Q: What does r²SCAN give for BaRhPb3 (space group I4mm)?
A: The mean atomic volume is 29 Å³ per atom.

Q: What does HSE give for PtCoO2 delafossite?
A: The mean atomic volume is 10 Å³ per atom.

Q: What does vdW-DF2 give for ordered TiIn0.5Ga0.5 (space group P4/mmm)?
A: The electronic density of states near the Fermi level (within about 0.2 eV) is 0.814 states/eV per atom, the average band velocity magnitude at E_F is 3.013 10⁵ m/s, the polycrystalline shear modulus in the Voigt-Reuss-Hill approximation is 46.80 GPa, the Young's modulus (Voigt–Reuss–Hill average) is 119.0 GPa, the stiffness matrix element C11 is 156.2 GPa and the stiffness matrix element C12 is 47.63 GPa.

Q: What does OFR2 give for infinite-layer LaNiO2?
A: The mean atomic volume is 13 Å³ per atom.

Task: estimate the GGA-PBEsol result for AlGa3AsSb3 (space group P3m1).
Answer: formation enthalpy -0.1 eV atom⁻¹

Q: What does GGA-PBEsol give for CoPt2Cu2 (space group P-3m1) (uniaxial [0001] strain of -2.4%)?
A: The electronic density of states near the Fermi level (within about 0.2 eV) is 0.803 states/eV per atom, the spin polarization near the Fermi level is -52.82 %, the largest atomic spin magnetic moment is 1.817 Bohr magnetons, the orbital moment m_orb of the most strongly magnetic element is 0.104 Bohr magnetons, the energy relative to the unstrained structure is 6.991 meV atom⁻¹ and the applied uniaxial stress (σ > 0 for tension) is -7.244 GPa.

Task: estimate the GGA-PBEsol result for Ba2SrGaO (space group P4/mmm).
Answer: electronic density of states near the Fermi level (within about 0.2 eV) 0.706 states/eV per atom, polycrystalline shear modulus in the Voigt-Reuss-Hill approximation 22.30 GPa, Young's modulus (Voigt–Reuss–Hill average) 56.08 GPa, stiffness matrix element C11 67.00 GPa, stiffness matrix element C12 14.91 GPa and stiffness matrix element C13 28.62 GPa

Task: estimate the MS-B86bl result for Ti2MnIn (space group P4/mmm) (at a pressure of 4 GPa).
Answer: theoretical energy band gap 0.0 eV